DFT results

Compound; Case; Functional; Remark; Shortest Ir-Ir distance in the cluster [angstrom]; Nearest-neighbour distance to surface O [angstrom]; Overall charge state of the cluster from Bader charge analysis [e]; Cluster-projected net spin moment, Hirshfeld scheme [μB]; Cluster/support interaction energy with the isolated cluster kept at its adsorbed geometry (positive for attraction) [eV]
Ir_3/RuO2(110) (clean surface); most stable horizontal arrangement; GGA-PBEsol; the slab's magnetism may be an artefact; 2.31; 1.91; 1.02; 0.5; 8.25